First-principles data

| Formula | Symmetry | Case | Theory | Calculated band gap [eV] |
|---|---|---|---|---|
| ZnSb2(100) surface | P43212 | d_slab = 8.9 Å | HSE | 1.39 |
| Ta2Mn3Si | P63/mmc | - | HSE | 0.00 |
| Ge3Si | P21/m | - | GW (G0W0@r2SCAN) | 0.82 |
| YCu4 | I4/mmm | - | GGA-PBEsol | 0.00 |
| TiAgCuAl(110) surface | P4mm | d_slab = 4.0 Å | r²SCAN | 0.00 |
| AgTlI2 | I4/mcm | - | r²SCAN | 1.92 |
| SrZn3 | C2/m | - | BEEF-vdW | 0.00 |
| Hf4TiN5(100) surface | I4/m | d_slab = 10.6 Å | GGA-PBEsol | 0.00 |
| V5Mo4 | I4/mmm | (110) surface, 6.4 Å film | r²SCAN | 0.00 |
| ZrGe2O6 | P-31m | - | r²SCAN | 4.14 |
| Y4TaN5(110) surface | I4 | d_slab = 15.8 Å | GGA-PBEsol | 0.00 |
| La6CoSn2 | P-62m | - | optB88-vdW | 0.00 |